DFT results

Be2B2O5 (Cmc21), temperature: 900
functional: Boltzmann equation in r²SCAN
mean κ_lat at T = 900 K obtained by solving the phonon Boltzmann equation with r2SCAN force constants: 15.03 W/mK
worst-direction phonon thermal conductivity kph at 900 K (Boltzmann transport, r2SCAN): 11.06 W/mK
κL,max/κL,min at 900 K (r2SCAN, BTE): 1.85
r2SCAN BTE mode-averaged phonon linewidth normalized by frequency at 900 K: 2.30 %
Wigner coherence term as a fraction of the total lattice thermal conductivity at 900 K (r2SCAN, Boltzmann transport): 11.00 %